Calculated properties

DFT-HSE06 run on V_Si near the interface in SiO2/4H-SiC model 3, with SiO2 on both polar faces, 5.8 Å into the 4H-SiC from interface 1, the Si face, (0001), of 4H-SiC against SiO2, at a site bonded to 4 C (remark: one site in one model; this method missed its lab check) finished: isotropic C-13 hyperfine coupling of the atom with the most spin at charge state -2 = 65.3 MHz